DFT results

DFT-LDA run on CdPb2Hg3S3Se3 (P31m) (remark: doubtful: the cell and its end members may not have kept one structure) finished: energy of mixing from CdHgSSe and PbHgSSe in the P3m1 structure = 2.772 meV/atom